Q: What does HSE06@PBE give for the (001) face of wolframite-type zinc tungstate (10.0 Å thick)?
A: The valence band maximum below the vacuum level is 9.0 eV.

Q: What does PET-MAD-S 1.6+D3(BJ) (machine-learned potential) give for BiSbSeTe2 (R3m)?
A: The bulk modulus is 32 GPa.